[WC] ordered CdPtSi₀.₅Ge₀.₅ (Pmc2₁) (remark: doubtful: it includes the strain energy of another functional's geometry): CdPtSi–CdPtGe mixing energy (Pnma endmembers as reference) = 0.127 meV/atom